1. clean (10-10) surface of AlN, reaction H2 → H* + H* (dissociative adsorption), lateral cell area of 0.93 nm²: ωB97M-V//r2SCAN+rVV10 (remark: not checked against measurements) adsorption energy before reaction (negative if bound) -0.27 eV, reaction energy (from the separated reactants to the product) -1.40 eV, reaction energy (from the separated reactants to the product, at the best site found) -1.75 eV
2. cubic metallic rhodium in Fm-3m, randomly distributed Ar_Rh substitutional defects, 2.9 defects per 100 lattice sites: GGA-PBEsol root-mean-square displacement of the atoms from their lattice sites 0.06 Å, largest principal strain against the perfect crystal at equal volume (in any cell, uncertain by up to 2 points) 0.1 %